With DFT (PBEsol), we obtain for randomly distributed substitutional Rh on Mo sites in molybdenum (space group #229) (3.0 defects per 100 lattice sites) a calculated density of 10.5 g/cc and a volume change relative to the perfect crystal with the same number of lattice sites (uncertainty at least 0.5 percentage points) of -0.3 %.

With HSE06 (partly with r²SCAN force constants) + T-matrix and Boltzmann transport, we obtain for Al on C's site in 4H-SiC (space group P63mc) (4H polytype, hexagonal (h) C site, charge +4, 1 unpaired electron, Al relaxed off the site, like an interstitial beside a vacancy, no free-carrier scattering, averaged over directions) (remark: the same calculation in r2SCAN missed its lab check on dopants that give free carriers; the defect's scattering is probably a little low; leaves out scattering by the defect's spin or reorientation; rough, as its electronic state depends on the k-points) a defect concentration giving Δκ_L/κ_L,0 = −10% at 300 K of 1.1e+18 cm^-3 and a defect concentration giving Δκ_L/κ_L,0 = −50% at 300 K of 2e+19 cm^-3.

Calculations on N on O's site next to Sr on Zr's site in monoclinic ZrO2 (space group P21/c) (charge -1, at a 3-fold site of O, C1 symmetry, local vibrational mode: the only one, mainly a stretch of O-N) with r2SCAN meta-GGA (remark: its lab check passed, but had no case like this; may lie within the host's longitudinal optical band) yield a harmonic wavenumber of 842 cm⁻¹, a harmonic vibrational frequency with the defect's ¹⁴N replaced by ¹⁵N of 827 cm⁻¹ and a harmonic frequency ω with an O atom 1.52 Å away from the defect's N labeled as ¹⁸O instead of ¹⁶O of 829 cm⁻¹.

With HSE06 on r²SCAN geometries, we obtain for an O atom (bonded to 3 In; 3.56 Å from the defect) at an O vacancy (charge +2; the missing O was bonded to 1 In, 1 Ga and 2 Zn; nearest metals Ga at 2.5 Å, In at 2.6 Å, Zn at 2.6 Å, Zn at 3.4 Å and Ga at 3.5 Å) in amorphous In-Ga-Zn-O (In:Ga:Zn = 1:2:1) (remark: such values missed their lab check; a learned potential made the glass) a C_Q (e²qQ/h) of ¹⁷O of 3.94 MHz.

With optB86b-vdW on r²SCAN geometries, we obtain for scandium diffusion by exchange with a vacancy in columbium carbide (space group #225) (Nb-site substitutional–vacancy pair, vacancy also on the Nb site) (remark: not checked against measurements; activation energies built on it missed their lab check) a 3D migration barrier of 5.24 eV and a highest saddle-point energy for solute jumps, relative to the most stable solute–vacancy pair of 4.46 eV.

Calculations on an O vacancy with added F near the interface of amorphous HfO2 on amorphous SiO2 (2.0 Å into the amorphous HfO2 from interface 1) with HISS (remark: one site in one model; the defect moves or rebonds away from this site; a lower structure may be missing; not checked against measurements) yield an energy gain on capture of a free F atom (positive if bound), Fermi level at the a-HfO2 valence band maximum of 2.31 eV and an energy gain on capture of a free F atom (positive if bound), Fermi level at the centre of the a-HfO2 gap of 5.49 eV.

With r²SCAN + T-matrix and Boltzmann transport, we obtain for zinc-site phosphorus in zinc monoselenide (charge state +1, free-carrier scattering neglected, defect concentration 1 × 10²⁰ cm⁻³) (remark: this method missed its lab check on dopants that give free carriers; the defect's scattering is probably a little low) a lattice thermal conductivity suppression (1 − κ_L/κ_L,0) at 300 K of 55 % and an additional thermal resistivity at 300 K of 66 m K/kW.

With HSE06 hybrid DFT, we obtain for oxygen interstitial near the heterointerface of an amorphous Al2O3 film on amorphous InGaZn4O7 (d = 6.7 Å from interface 1 into the a-InGaZn4O7, bonded to 2 O (charge +2), bonded to 1 Ga, 1 In and 2 Zn (charge -2)) (remark: one site in one model) a total spin magnetic moment (q = 0) of 0.00 μ_B, a distance from the O atom to its nearest bonded neighbour, O, charge state 0 of 1.439 Å and an IAO-based partial atomic charge on O at total charge 0 of -0.55 e.